* otherwise H-covered Si(001)-2×1, band of the antisymmetric Ge-Si stretch of Si bonded to two Cl and two Ge (one mode per cell) at the reacting site after the step SiCl2(g) → SiCl2* (at the two atoms of one dimer (bare Ge and bare Ge)), 2.4 nm² cell: DFT-PBEsol (remark: the product may have lower forms) harm. freq. 334 cm^-1